{"compound": "Ca6Zn15Sb14", "space_group": "P3", "system": "no spin", "method": "HSEsol", "volume [Å³ per atom]": 24.8}
{"compound": "Ti4NbSbO13", "space_group": "P2/m", "system": "(001) surface, on: cation", "method": "r²SCAN+U", "adsorption energy of NH3 on a metal or metalloid ion [eV]": -1.09}
{"compound": "RhAuSn2", "space_group": "P21/m", "method": "r²SCAN", "volume [Å³ per atom]": 19.9}
{"compound": "Ti8SnGe7Sb4Te4", "space_group": "Cmm2", "method": "r²SCAN", "formation energy [eV per atom]": -0.49}
{"compound": "Cu5Au3Te", "space_group": "Cmcm", "method": "r²SCAN", "bulk modulus [GPa]": 58}
{"compound": "SrRu2O4", "space_group": "P21/m", "system": "(101) facet", "method": "r²SCAN", "surface energy [J/m²]": 0.94}
{"compound": "MgNiAl6V8O32", "space_group": "P1", "method": "r²SCAN+rVV10", "bulk modulus [GPa]": 62}
{"compound": "HgMnTeO6", "space_group": "P-31c", "method": "r²SCAN", "formation energy [eV per atom]": -1.26}
{"compound": "In2Mo5O10", "space_group": "P-1", "method": "r²SCAN", "formation energy [eV per atom]": -1.77}
{"compound": "Ag4Au2In3Ga3O12", "space_group": "C2/m", "method": "HSE", "theoretical band gap [eV]": 1.40}
{"compound": "Ni2Zr25Br48", "space_group": "R3m", "system": "(01-12) facet", "method": "r²SCAN+rVV10", "remark": "may be polar", "surface energy [J/m²]": 0.45}
{"compound": "CuZnP", "space_group": "F-43m", "method": "GGA-PBEsol", "bulk modulus [GPa]": 111}
{"compound": "Al5Ge", "space_group": "Cmmm", "system": "(111) facet", "method": "r²SCAN", "surface energy [J/m²]": 0.86}
{"compound": "CoCu6Ga8", "space_group": "Pm-3m", "method": "r²SCAN", "formation energy [eV per atom]": -0.01}
{"compound": "Sc3Co2Si3", "space_group": "Cmcm", "method": "r²SCAN", "remark": "the magnetic order is undecided", "net magnetic moment [μB per atom]": 0.00}
{"compound": "MgPdTeO6", "space_group": "P-31c", "method": "r²SCAN", "net magnetic moment [μB per atom]": 0.00}
{"compound": "NpZrN2", "space_group": "R-3m", "method": "r²SCAN", "density [g/cm³]": 10.99, "energy above competing phases [meV/atom]": -33, "cohesive energy [eV/atom]": 6.71, "states at Fermi level [per eV per atom]": 0.46}
{"compound": "Sc4As2S3", "space_group": "P-3m1", "method": "r²SCAN+rVV10", "volume [Å³ per atom]": 21.1}
{"compound": "NaTa4Sb2", "space_group": "I4/mmm", "method": "r²SCAN+rVV10", "mean surface energy of the equilibrium shape [J/m²]": 0.95, "share of the equilibrium shape on its main form of face [%]": 52, "flatness of the equilibrium shape": 2.44, "elongation of the equilibrium shape": 1, "sphericity of the equilibrium shape": 0.77, "formation energy of a 5 nm particle [eV per atom]": -0.047}
{"compound": "Mg2OSe", "space_group": "Pmmn", "method": "r²SCAN", "shear modulus [GPa]": 55, "Young's modulus [GPa]": 138}
{"compound": "IrPS", "space_group": "P213", "method": "r²SCAN+rVV10", "bulk modulus [GPa]": 210}
{"compound": "ZnW6O12", "space_group": "R-3", "method": "HSE", "theoretical band gap [eV]": 2.09}
{"compound": "Ti2WNi", "space_group": "Fm-3m", "system": "(311) facet, no spin", "method": "GGA-PBEsol", "work function [eV]": 3.67}
{"compound": "NaBa2(O2)3", "space_group": "P42/mnm", "method": "r²SCAN", "volume [Å³ per atom]": 17.0}